DFT results

tetragonal Mo$_{5}$Si$_{3}$ (100)/rhombohedral NiTiO$_{3}$ (10-11) stack by r2SCAN+rVV10 with HSE06 band edges (remark: this method failed a lab check: a barrier's change between two metals on one substrate) -> electron barrier 0.739 eV, hole barrier 3.43 eV
Pm-3m YMg(100) on P63/mmc InGaO3(0001) by r2SCAN+rVV10 with HSE06 band edges (remark: this method failed a lab check: a barrier's change between two metals on one substrate) -> electron barrier -0.542 eV, hole barrier 3.84 eV
Pd (001)/YF$_{3}$ (010) stack by r2SCAN+rVV10 with HSE06 band edges -> electron barrier 4.20 eV
Fm-3m Ag(110) on P-3m1 MgI2(0001) by r2SCAN+rVV10 with HSE06 band edges (remark: this method failed a lab check: a barrier's change between two metals on one substrate) -> electron barrier 0.775 eV, hole barrier 3.36 eV
face-centered cubic Au (110)/orthorhombic BaZnF$_{4}$ (010) stack by r2SCAN+rVV10 with HSE06 band edges (remark: this method failed a lab check: a barrier's change between two metals on one substrate) -> electron barrier 2.18 eV, hole barrier 4.99 eV
hexagonal Mg (0001)/rhombohedral RbDyS$_{2}$ (0001) stack, lattice match 2 by r2SCAN+rVV10 with HSE06 band edges (remark: this method failed a lab check: a barrier's change between two metals on one substrate; 4f levels left out) -> electron barrier 2.85 eV, hole barrier 0.289 eV
tetragonal ZrAl$_{3}$ (001)/CrVO4-type InVO$_{4}$ (011) stack by r2SCAN+rVV10 with HSE06 band edges (remark: this method failed a lab check: a barrier's change between two metals on one substrate) -> electron barrier 0.880 eV, hole barrier 3.77 eV
fcc Co (100)/cubic ZnSe (100) stack by r2SCAN+rVV10 with HSE06 band edges (remark: this method failed a lab check: a barrier's change between two metals on one substrate) -> electron barrier 1.42 eV, hole barrier 0.926 eV; vs observed: Co on ZnSe: Schottky barrier for electrons = 1.72 eV
P63/mmc NiSb(10-11) on C2/m Al2O3(100) by r2SCAN+rVV10 with HSE06 band edges (remark: this method failed a lab check: a barrier's change between two metals on one substrate) -> electron barrier 2.60 eV, hole barrier 4.04 eV
Fm-3m Au(100) on I4/mcm RbN3(112) by r2SCAN+rVV10 with HSE06 band edges (remark: this method failed a lab check: a barrier's change between two metals on one substrate) -> electron barrier 3.64 eV, hole barrier 1.92 eV
B2 ThTe (110)/tetragonal ZnP$_{2}$ (001) stack by r2SCAN+rVV10 with HSE06 band edges (remark: this method failed a lab check: a barrier's change between two metals on one substrate) -> electron barrier 0.719 eV, hole barrier 1.41 eV
H-phase Ti$_{2}$AlN (0001)/cubic ZrO$_{2}$ (111) stack by r2SCAN+rVV10 with HSE06 band edges (remark: this method failed a lab check: a barrier's change between two metals on one substrate) -> electron barrier 0.701 eV, hole barrier 4.29 eV